DFT results

Compound & System & Method & Remark & Result \\
\hline
polar orthorhombic (Pca21) Hf0.5Zr0.5O2 with Ba on 6.25% of the cation sites and compensating vacancies on 3.12% of the O sites & (111) film at +2% biaxial strain, one quasi-random Hf15Zr15Ba2O62 cell & DFT-r2SCAN & not checked against measurements; the polar phase is strongly distorted & mean static permittivity (at fixed strain) 33.0; static permittivity normal to the film (at fixed strain) 31.4; mean optical permittivity 4.78; static permittivity along the long axis a (at fixed strain) 23.5; static permittivity along b (at fixed strain) 30.4; static permittivity along the polar axis c (at fixed strain) 45.0 \\
t-phase HfO2 (P42/nmc) with 9.38% Co (cation-site basis) and 4.69% compensating O vacancies (O-site basis) & 0 GPa, Hf29Co3O61 quasirandom supercell, single configuration & r²SCAN+rVV10 & this method missed its lab check; the tetragonal cell is distorted, and is tetragonal only on average & mean static permittivity (at fixed strain) 24.0; lowest principal static permittivity (at fixed strain) 21.1; middle principal static permittivity (at fixed strain) 23.8; highest principal static permittivity (at fixed strain) 27.1 \\
monoclinic (P21/c) Hf0.5Zr0.5O2 & clamped to the polar phase's (111) plane at 0% biaxial strain, in its own lowest orientation, one quasi-random Hf16Zr16O64 cell & DFT-r2SCAN & not checked against measurements; the monoclinic phase is strongly distorted & mean static permittivity (at fixed strain) 26.0; static permittivity normal to the film (at fixed strain, with its long axis at about 55° to the film's normal, its twofold axis at about 55° to the film's normal and the normal within its acute angle) 22.0; mean optical permittivity 4.69; lowest principal static permittivity (at fixed strain) 16.3; middle principal static permittivity (at fixed strain) 24.3; highest principal static permittivity (at fixed strain) 37.5 \\
polar Pca2₁ ZrO2 containing Mg on 3.12% of cation sites together with compensating O-site vacancies on 1.56% of O sites & (111) film, in-plane biaxial strain -2%, a single quasi-random Zr31MgO63 configuration & DFT-r2SCAN & not checked against measurements & mean static permittivity (at fixed strain) 24.7; static permittivity normal to the film (at fixed strain) 26.4; mean optical permittivity 4.96; static permittivity along the long axis a (at fixed strain) 20.6; static permittivity along b (at fixed strain) 25.4; static permittivity along the polar axis c (at fixed strain) 28.1 \\
perovskite SrTiO3 with 1 La for Sr and 1 Ga for Ti in 8 formula units & one quasi-random cell, stress-free, space group P1, pseudocubic axes a ≤ b ≤ c, single domain at 0 K and fixed strain & DFT (LDA) & the same calculation in r2SCAN+rVV10 missed its lab check; functionals disagree on how polar it is; the cell is polar, so this may be a frozen ferroelectric's response; omits the quantum motion that keeps real SrTiO3 non-polar & mean static permittivity 211; static permittivity along a 171; static permittivity along b 261; static permittivity along c 202 \\
t-phase ZrO2 (P42/nmc) with 6.25% Al (cation-site basis) and 1.56% compensating O vacancies (O-site basis) & film constrained in plane to the (111) net of the polar phase, biaxially strained by -3%, own lowest-energy orientation, alloy modeled by one Zr30Al2O63 SQS & DFT-PBEsol & the same calculation in r2SCAN+rVV10 missed its lab check; the tetragonal cell is distorted, and is tetragonal only on average; linear only in small fields & mean static permittivity (at fixed strain) 39.3; static permittivity normal to the film (at fixed strain, with its fourfold axis at about 55° to the film's normal) 47.7; lowest principal static permittivity (at fixed strain) 20.1; middle principal static permittivity (at fixed strain) 38.9; highest principal static permittivity (at fixed strain) 59.0 \\
perovskite CaZrO3 & (001) film at +3% biaxial strain, space group Cc, pseudocubic axes a ≤ b, single domain at 0 K and fixed strain & DFT-PBEsol & not checked against measurements & mean static permittivity 25.3; static permittivity normal to the film 21.9; static permittivity along a 26.8; static permittivity along b 27.2; static permittivity along c 21.9 \\
t-phase Hf0.5Zr0.5O2 (P42/nmc) with 6.25% Sc (cation-site basis) and 1.56% compensating O vacancies (O-site basis) & film constrained in plane to the (111) net of the polar phase, biaxially strained by -1%, own lowest-energy orientation, alloy modeled by one Hf15Zr15Sc2O63 SQS & DFT-PBEsol & the same calculation in r2SCAN+rVV10 missed its lab check & mean static permittivity (at fixed strain) 45.8; static permittivity normal to the film (at fixed strain, with its fourfold axis at about 55° to the film's normal) 54.7; lowest principal static permittivity (at fixed strain) 21.1; middle principal static permittivity (at fixed strain) 48.5; highest principal static permittivity (at fixed strain) 67.8 \\